First-principles data

HSE06-D3(BJ)//r²SCAN+rVV10 predicts that the reaction AlCH3(g) + NH2* → NH(AlH(CH3))* (insertion in a surface bond) at a surface In atom on H-precovered InN(0001), reaction site excepted (θ_H = 0.75 ML, neighbouring In site occupied by H, cell area 1.30 nm²) (remark: not checked against measurements; the path was followed in a higher electronic state; the surface rearranged as it relaxed) has an apparent activation energy (TS relative to the separated reactants) of -2.18 eV and a reverse activation energy from an intermediate of 0.94 eV. r²SCAN+rVV10 predicts that the reaction Si-C + HBr → Si-Br + H-C of one molecule with one Si-C bond in amorphous SiOCN (hydrogen content 11 at.%, cell composition Si40O40N18C10H14) (one 1.98 Å Si–C bond selected for low transition-state and low product energies, attacked Si with 2 O, 1 N and 1 C neighbours, leaving C with 2 H and 2 Si neighbours at 97°, 109° and 140° to the bond) (remark: barely checked against measurements; the glass is a bond-switching model; probably about 0.2 eV too low, to judge by coupled cluster on molecules) has a reaction barrier measured from the free molecule and the empty glass of 0.48 eV and an Ea (from the molecule's lowest state next to the bond) of 1.08 eV. PBE0-D3(BJ) on r²SCAN+rVV10 geometries predicts that the reaction Zn-O + NH3 → Zn-NH2 + H-O of one molecule with one Zn-O bond in vitreous InGaZnO4 (lowest obtained in a survey of bonds of the same type) (remark: barely checked against measurements; a learned potential made the glass; probably about 0.2 eV too low, to judge by coupled cluster on molecules; the search is unsure in glasses with a metal; the molecule may have easier ways to react; the attacked bond doesn't fully break; includes a lasting rearrangement of the glass; a higher saddle may lie on the way) has a reaction barrier measured from the free molecule and the empty glass of -0.02 eV. r²SCAN+rVV10 gives the reaction Ge-Se + HF → Ge-F + H-Se of one molecule with one Ge-Se bond in vitreous GeSe2 (one representative site, d(Ge–Se) = 2.37 Å, ∠Ge–Se–Ge = 98°, attacked Ge bound to 4 Se, leaving Se to 2 Ge) (remark: barely checked against measurements; a learned potential made the glass; probably about 0.2 eV too low, to judge by coupled cluster on molecules; the highest of 2 saddles) a reaction barrier measured from the free molecule and the empty glass of 0.96 eV and an Ea (from the molecule's lowest state next to the bond) of 1.40 eV. PBE0-D3(BJ) on r²SCAN+rVV10 geometries gives the reaction Ta-O + HCl → Ta-Cl + H-O of one molecule with one Ta-O bond in vitreous Ta2O5 (single 2.01 Å bond picked for low TS energy, attacked Ta 5-fold coordinated by O, leaving O 3-fold coordinated by Ta with its other bonds at 100° and 141° to this one) (remark: barely checked against measurements; a learned potential made the glass; probably about 0.2 eV too low, to judge by coupled cluster on molecules; the search is unsure in glasses with a metal; the attacked bond doesn't fully break) a reaction barrier measured from the free molecule and the empty glass of 0.40 eV and an Ea (from the molecule's lowest state next to the bond) of 0.31 eV. r²SCAN on r²SCAN+rVV10 geometries gives the reaction Si-O + HCl → Si-Cl + H-O of one molecule with one Si-O bond in x = 1.75 composition of a-SiOₓ modeled by Si40O70 (mean from a sample of 3 typical bonds) (remark: barely checked against measurements; the glass is a bond-switching model; probably about 0.2 eV too low, to judge by coupled cluster on molecules) a reaction barrier measured from the free molecule and the empty glass of 2.01 eV and an Ea (from the molecule's lowest state next to the bond) of 1.61 eV. rev-vdW-DF2//r²SCAN+rVV10 predicts that the etch step (*Ge)GeF3 + Br(g) → *Ge• + GeBrF3(g) (Br• breaking the last Ge-Ge back bond; once the site has reacted with 2 F2) on Ge(100)-(2×1):F with one F on each dimer atom (1.28 nm² surface cell) (remark: r2SCAN+rVV10 missed its lab check on barriers; a barrierless path may exist; any barrier to the etchant's arrival is left out; its electronic state is in doubt; semilocal DFT tends to lower or remove radicals' barriers; the saddle covers only a later part of the step; without the halogen atom's spin-orbit coupling) has an energy of the transition state relative to the isolated reactants of -1.29 eV. rev-vdW-DF2//r²SCAN+rVV10 gives the reaction Co(CO)3(NO) → Co(CO)2(NO)* + CO (neutral ligand's displacement) on hydroxylated monoclinic HfO2(-111) with 2.3×10¹⁴ cm⁻² terminal and 2.3×10¹⁴ cm⁻² bridging OH groups (1.31 nm² surface cell) (remark: not checked against measurements; a higher saddle may lie on the way) an apparent activation energy (TS relative to the separated reactants) of 0.44 eV and a barrier for the back reaction of the adsorbed products of 0.17 eV. r²SCAN+rVV10 gives the reaction Si-N + H2S → Si-SH + H-N of one molecule with one Si-N bond in vitreous Si2N2O (mean from a sample of 3 typical bonds) (remark: barely checked against measurements; a learned potential made the glass; probably about 0.2 eV too low, to judge by coupled cluster on molecules; many such bonds gave no path; at some sites the attacked bond doesn't fully break) a reaction barrier measured from the free molecule and the empty glass of 3.94 eV and an Ea (from the molecule's lowest state next to the bond) of 2.98 eV. r²SCAN on r²SCAN+rVV10 geometries gives the reaction Al-O + NH3 → Al-NH2 + H-O of one molecule with one Al-O bond in amorphous Al2SiO5 (lowest found in a search over such bonds) (remark: barely checked against measurements; a learned potential made the glass; probably about 0.2 eV too low, to judge by coupled cluster on molecules; the search is unsure in glasses with a metal; the attacked bond doesn't fully break) a reaction barrier measured from the free molecule and the empty glass of -0.12 eV. RPBE//r²SCAN+rVV10 gives the etch step (*Si)GeBr3 + Br(g) → *Si• + GeBr4(g) (Br• breaking the last Ge-Si back bond, from the Ge side) on Si(111), with one H on each top Si atom (1.15 nm² cell) (remark: r2SCAN+rVV10 missed its lab check on barriers; a barrierless path may exist; semilocal DFT tends to lower or remove radicals' barriers; without the halogen atom's spin-orbit coupling) an energy of the transition state relative to the isolated reactants of 0.41 eV. rev-vdW-DF2//r²SCAN+rVV10 gives the etch step (*O)3Si(OCH3) + HF(g) + H2O(g) → (*O)2SiF(OCH3) + *OH + H2O(g) (HF breaking the Si-O back bond, with H2O as the proton's relay) on α-cristobalite SiO2(101) with 4.9 single silanols per nm² (1.63 nm² cell) (remark: r2SCAN+rVV10 missed its lab check on barriers) an E(TS) − E(separated reactants) of -0.15 eV. PBE0-D3(BJ) on r²SCAN+rVV10 geometries predicts that the reaction B-O + CH3OH → B-OCH3 + H-O of one molecule with one B-O bond in B- and P-doped silica glass with B:P:Si = 3:2:14 (simulated as Si28B6P4O75) (attack on B in one BO3 unit, breaking a representative 1.36 Å bond to the O that bridges 1 B and 1 Si at 124°) (remark: barely checked against measurements; the glass is a bond-switching model; probably about 0.2 eV too low, to judge by coupled cluster on molecules) has a reaction barrier measured from the free molecule and the empty glass of 1.41 eV and an Ea (from the molecule's lowest state next to the bond) of 2.01 eV. rev-vdW-DF2 on r²SCAN+rVV10 geometries gives the reaction Sr-O + NH3 → Sr-NH2 + H-O of one molecule with one Sr-O bond in vitreous SrTiO3 (at one 2.79 Å bond picked as typical, with the attacked Sr bonded to 8 O, and the leaving O to 3 Ti and 2 Sr at angles of 75°, 83°, 88° and 161° to the bond) (remark: barely checked against measurements; a learned potential made the glass; other bonds change too; probably about 0.2 eV too low, to judge by coupled cluster on molecules; the search is unsure in glasses with a metal; the attacked bond doesn't fully break) a reaction barrier measured from the free molecule and the empty glass of 1.78 eV and an Ea (from the molecule's lowest state next to the bond) of 0.59 eV. r²SCAN+rVV10 predicts that the reaction Ga-O + HF → Ga-F + H-O of one molecule with one Ga-O bond in vitreous Ga2O3 (bond selected as typical, Ga–O distance 1.84 Å, first shell of 5 O for the attacked Ga and 3 Ga for the leaving O, Ga–O–Ga angles involving the bond 99°, 129°) (remark: barely checked against measurements; a learned potential made the glass; other bonds change too; probably about 0.2 eV too low, to judge by coupled cluster on molecules; the search is unsure in glasses with a metal; the attacked bond doesn't fully break) has a reaction barrier measured from the free molecule and the empty glass of 0.62 eV and an Ea (from the molecule's lowest state next to the bond) of 1.42 eV. r²SCAN+rVV10 gives the reaction W-O + H2 → W-H + H-O of one molecule with one W-O bond in vitreous WO3 (mean from a sample of 3 typical bonds) (remark: barely checked against measurements; a learned potential made the glass; its cells are open ones, with large voids; probably about 0.2 eV too low, to judge by coupled cluster on molecules; the search is unsure in glasses with a metal; reducing the cations instead may be far more favourable; at some sites the attacked bond doesn't fully break) a reaction barrier measured from the free molecule and the empty glass of 1.72 eV. r²SCAN+rVV10 predicts that the reaction Zr-O + H2 → Zr-H + H-O of one molecule with one Zr-O bond in vitreous Zr2Al2O7 (lowest obtained in a survey of bonds of the same type) (remark: barely checked against measurements; a learned potential made the glass; probably about 0.2 eV too low, to judge by coupled cluster on molecules; the search is unsure in glasses with a metal) has a reaction barrier measured from the free molecule and the empty glass of 1.02 eV. PBE0-D3(BJ) on r²SCAN+rVV10 geometries gives the reaction Hf-O + NH3 → Hf-NH2 + H-O of one molecule with one Hf-O bond in vitreous Hf2Si2O5N2 (lowest obtained in a survey of bonds of the same type) (remark: barely checked against measurements; a learned potential made the glass; probably about 0.2 eV too low, to judge by coupled cluster on molecules; the search is unsure in glasses with a metal; includes a lasting rearrangement of the glass) a reaction barrier measured from the free molecule and the empty glass of -0.31 eV. r²SCAN+rVV10 gives the reaction Si-H + HCl → Si-Cl + H2 of one molecule with one Si-H bond in hydrogenated amorphous silicon carbonitride (SiCN:H) with 21% H (modelled as Si46N32C26H28) (at one 1.49 Å bond picked for a low transition state, with the attacked Si bonded to 1 H and 3 C, and the leaving H to 1 Si) (remark: barely checked against measurements; the glass is a bond-switching model; this glass's gap and easiest reactions may be those of defects; probably about 0.2 eV too low, to judge by coupled cluster on molecules) a reaction barrier measured from the free molecule and the empty glass of 0.75 eV and an Ea (from the molecule's lowest state next to the bond) of 1.00 eV. r²SCAN on r²SCAN+rVV10 geometries predicts that the reaction La-O + H2O → La-OH + H-O of one molecule with one La-O bond in vitreous La2O3 (lowest obtained in a survey of bonds of the same type) (remark: barely checked against measurements; a learned potential made the glass; probably about 0.2 eV too low, to judge by coupled cluster on molecules; the search is unsure in glasses with a metal; the molecule may have easier ways to react; the attacked bond doesn't fully break) has a reaction barrier measured from the free molecule and the empty glass of -1.21 eV. r²SCAN on r²SCAN+rVV10 geometries predicts that the reaction Si-O + NH3 → Si-NH2 + H-O of one molecule with one Si-O bond in vitreous Zn2SiO4 (lowest obtained in a survey of bonds of the same type) (remark: barely checked against measurements; a learned potential made the glass; probably about 0.2 eV too low, to judge by coupled cluster on molecules; the search is unsure in glasses with a metal; includes a lasting rearrangement of the glass) has a reaction barrier measured from the free molecule and the empty glass of 0.57 eV. HSE06-D3(BJ)//r²SCAN+rVV10 predicts that the reaction O-H* + Ti(NMe2)4 → O-Ti(NMe2)3* + HNMe2 (first ligand exchange) on hydroxylated bixbyite Y2O3(111) with 3.1 bridging OH/nm² (1.94 nm² surface cell) (remark: r2SCAN+rVV10 missed its lab check on barriers; a higher saddle may lie on the way) has an apparent activation energy (TS relative to the separated reactants) of -1.31 eV and a barrier for the back reaction of the adsorbed products of 1.48 eV. r²SCAN on r²SCAN+rVV10 geometries predicts that the reaction Ge-S + H2 → Ge-H + H-S of one molecule with one Ge-S bond in vitreous GeS2 (one representative site, d(Ge–S) = 2.22 Å, ∠Ge–S–Ge = 106°, attacked Ge bound to 4 S, leaving S to 2 Ge) (remark: barely checked against measurements; a learned potential made the glass; probably about 0.2 eV too low, to judge by coupled cluster on molecules) has a reaction barrier measured from the free molecule and the empty glass of 2.07 eV and an Ea (from the molecule's lowest state next to the bond) of 2.07 eV. r²SCAN on r²SCAN+rVV10 geometries predicts that the reaction Ge-O + NH3 → Ge-NH2 + H-O of one molecule with one Ge-O bond in amorphous GeO2 (at one 1.76 Å bond picked as typical, with the attacked Ge bonded to O at 1.74, O at 1.75, O at 1.76 and O at 1.77 Å, and the leaving O to 2 Ge at an angle of 126° to the bond) (remark: barely checked against measurements; a learned potential made the glass; other bonds change too; probably about 0.2 eV too low, to judge by coupled cluster on molecules; the highest of 2 saddles; the attacked bond doesn't fully break; a higher saddle may lie on the way) has a reaction barrier measured from the free molecule and the empty glass of 0.98 eV. PBE0-D3(BJ) on r²SCAN+rVV10 geometries gives the reaction Y-O + NH3 → Y-NH2 + H-O of one molecule with one Y-O bond in amorphous Y2Si2O7 (at one 2.37 Å bond picked as typical, with the attacked Y bonded to 7 O, and the leaving O to 1 Si and 2 Y at angles of 87° and 129° to the bond) (remark: barely checked against measurements; a learned potential made the glass; other bonds change too; probably about 0.2 eV too low, to judge by coupled cluster on molecules; the search is unsure in glasses with a metal; the attacked bond doesn't fully break) a reaction barrier measured from the free molecule and the empty glass of 2.28 eV and an Ea (from the molecule's lowest state next to the bond) of 0.63 eV. rev-vdW-DF2 on r²SCAN+rVV10 geometries gives the reaction Si-C + HBr → Si-Br + H-C of one molecule with one Si-C bond in amorphous SiC:H with a hydrogen content of 42 at.% (simulation cell Si40C44H60) (one 1.88 Å site chosen for a low transition-state energy, attacked Si having 3 C and 1 Si nearest neighbours, leaving C having 2 H and 2 Si, at angles of 111°, 111° and 112° to the bond) (remark: barely checked against measurements; the glass is a bond-switching model; probably about 0.2 eV too low, to judge by coupled cluster on molecules) a reaction barrier measured from the free molecule and the empty glass of 0.52 eV and an Ea (from the molecule's lowest state next to the bond) of 0.79 eV. r²SCAN on r²SCAN+rVV10 geometries predicts that the reaction Si-O + H2 → Si-H + H-O of one molecule with one Si-O bond in vitreous MgSiO3 (local environment of one typical 1.73 Å bond: 4 O around the attacked Si, 2 Si and 1 Mg around the leaving O, whose remaining bonds make 94° and 158° with that bond) (remark: barely checked against measurements; a learned potential made the glass; other bonds change too; probably about 0.2 eV too low, to judge by coupled cluster on molecules; the search is unsure in glasses with a metal; a higher saddle may lie on the way) has a reaction barrier measured from the free molecule and the empty glass of 2.69 eV and an Ea (from the molecule's lowest state next to the bond) of 1.54 eV. r²SCAN on r²SCAN+rVV10 geometries gives the reaction Si-O + HF → Si-F + H-O of one molecule with one Si-O bond in vitreous CaMgSi2O6 (lowest obtained in a survey of bonds of the same type) (remark: barely checked against measurements; a learned potential made the glass; probably about 0.2 eV too low, to judge by coupled cluster on molecules; the search is unsure in glasses with a metal; the molecule may have easier ways to react; the attacked bond doesn't fully break) a reaction barrier measured from the free molecule and the empty glass of -0.29 eV. PBE0-D3(BJ) on r²SCAN+rVV10 geometries gives the reaction Nb-O + CH3OH → Nb-OCH3 + H-O of one molecule with one Nb-O bond in vitreous Nb2O5 (mean from a sample of 3 typical bonds) (remark: barely checked against measurements; a learned potential made the glass; probably about 0.2 eV too low, to judge by coupled cluster on molecules; the search is unsure in glasses with a metal; at some sites the attacked bond doesn't fully break; the search may have missed a lower form; at some sites it includes a lasting rearrangement of the glass) a reaction barrier measured from the free molecule and the empty glass of 1.27 eV.